Simulation summary

r²SCAN+SOC predicts that rhombohedral RhPt (R-3m) has a resistivity times mean free path, ρλ (in the basal plane) of 4.174 10⁻¹⁶ Ω m² and a resistivity times mean free path, ρλ (along c) of 4.253 10⁻¹⁶ Ω m².